DFT results

1. Hf<sub>2</sub>TaV<sub>3</sub>N<sub>6</sub> [R32, no. 155]: PBEsol+DMFT long-time d-shell moment in the paramagnet (maximum over sites) 0.176 μB, largest instantaneous d-electron local moment 1.707 μB, quasiparticle mass enhancement 1/Z 1.159
2. PdTeSe [P3m1, no. 156]: PBEsol+DMFT long-time d-shell moment in the paramagnet (maximum over sites) 0.033 μB, largest instantaneous d-electron local moment 0.873 μB, quasiparticle mass enhancement 1/Z 1.025
3. YFeO<sub>3</sub> [R-3c, no. 167], on the lattice of LaFeO3: PBEsol+DMFT long-time d-shell moment in the paramagnet (maximum over sites) 4.686 μB, largest instantaneous d-electron local moment 4.715 μB
4. CaCo<sub>2</sub>P<sub>2</sub> [I4/mmm, no. 139]: PBEsol+DMFT long-time d-shell moment in the paramagnet (maximum over sites) 0.332 μB, largest instantaneous d-electron local moment 1.382 μB, quasiparticle mass enhancement 1/Z 1.593
5. Ni3Si [Pm-3m]: PBEsol+DMFT long-time d-shell moment in the paramagnet (maximum over sites) 0.074 μB, largest instantaneous d-electron local moment 1.002 μB, quasiparticle mass enhancement 1/Z 1.480
6. TiCo4Ge3 [I4/mmm]: PBEsol+DMFT long-time d-shell moment in the paramagnet (maximum over sites) 0.363 μB, largest instantaneous d-electron local moment 1.579 μB, quasiparticle mass enhancement 1/Z 1.621
7. NbWSe<sub>2</sub>Te<sub>2</sub> [P3m1, no. 156]: PBEsol+DMFT long-time d-shell moment in the paramagnet (maximum over sites) 0.268 μB, largest instantaneous d-electron local moment 1.737 μB, quasiparticle mass enhancement 1/Z 1.155
8. Co2Fe [C2/c]: PBEsol+DMFT long-time d-shell moment in the paramagnet (maximum over sites) 1.326 μB, largest instantaneous d-electron local moment 2.201 μB, quasiparticle mass enhancement 1/Z 2.219
9. MnFe<sub>2</sub>Rh [I4/mmm, no. 139]: PBEsol+DMFT long-time d-shell moment in the paramagnet (maximum over sites) 2.306 μB, largest instantaneous d-electron local moment 2.932 μB
10. LiFe2SiP [I4mm]: PBEsol+DMFT long-time d-shell moment in the paramagnet (maximum over sites) 0.294 μB, largest instantaneous d-electron local moment 1.693 μB, quasiparticle mass enhancement 1/Z 1.460
11. NiAu [P4/nmm, no. 129], at 6 GPa: PBEsol+DMFT long-time d-shell moment in the paramagnet (maximum over sites) 0.370 μB, largest instantaneous d-electron local moment 1.024 μB, quasiparticle mass enhancement 1/Z 2.509
12. Cu<sub>2</sub>CoSiSe<sub>2</sub>Te<sub>2</sub> [C2, no. 5]: PBEsol+DMFT (remark: not the ground state) long-time d-shell moment in the paramagnet (maximum over sites) 1.928 μB, largest instantaneous d-electron local moment 2.046 μB
13. Cu3Au-type Pd<sub>3</sub>Sn: PBEsol+DMFT long-time d-shell moment in the paramagnet (maximum over sites) 0.014 μB, largest instantaneous d-electron local moment 0.674 μB, quasiparticle mass enhancement 1/Z 1.026
14. MgVO<sub>2</sub> [C2/m, no. 12], -1% uniaxial strain along [100]: PBEsol+DMFT long-time d-shell moment in the paramagnet (maximum over sites) 2.879 μB, largest instantaneous d-electron local moment 2.960 μB
15. Fe3GaAl2 [P4/mmm], -3.6% biaxial strain in the (001) plane, other dimensions held: PBEsol+DMFT long-time d-shell moment in the paramagnet (maximum over sites) 0.541 μB, largest instantaneous d-electron local moment 1.709 μB, quasiparticle mass enhancement 1/Z 1.666
16. YCoF<sub>6</sub> [R-3, no. 148]: PBEsol+DMFT long-time d-shell moment in the paramagnet (maximum over sites) 3.818 μB, largest instantaneous d-electron local moment 3.839 μB